{"compound": "rhombohedral perovskite BiAlO3", "system": "(0001) face", "method": "r2SCAN", "surface energy γ [J/m2]": 1.14}